{"formula": "6H-cadmium diiodide", "sg": "P-3m1", "case": "two-dimensional crystal, 2-layer slab", "xc": "r2SCAN+rVV10", "electron affinity [eV]": 3.87}
{"formula": "CaMoO4", "sg": "I41/a", "case": "(001) surface, 5.5 Å film", "xc": "r2SCAN", "electron affinity [eV]": 3.60}
{"formula": "(100)-oriented O5 Ti1 W1 surface", "sg": "Pmn21", "case": "film thickness 3.8 Å", "xc": "PBE", "electron affinity [eV]": 3.99}
{"formula": "(10-10)-oriented ordered Al0.5Ga0.5N surface", "sg": "R-3m", "case": "film thickness 4.3 Å", "xc": "PBEsol", "electron affinity [eV]": 3.79}
{"formula": "indium monoarsenide", "case": "(110)-oriented film, approx. thickness 9 Å, Sb instead of the outermost As", "xc": "PBE", "electron affinity [eV]": 3.81}
{"formula": "(010)-oriented ordered Cd0.5Zn0.5O surface", "sg": "Pmc21", "case": "film thickness 18.0 Å", "xc": "revPBE", "electron affinity [eV]": 4.99}
{"formula": "chalcopyrite AgAlS2", "sg": "I-42d", "case": "(110) surface, 4.0 Å film", "xc": "HSE06", "electron affinity [eV]": 3.23}
{"formula": "(11-20)-oriented B1 Ga1 P2 surface", "sg": "R3m", "case": "film thickness 3.5 Å", "xc": "LDA", "electron affinity [eV]": 4.36}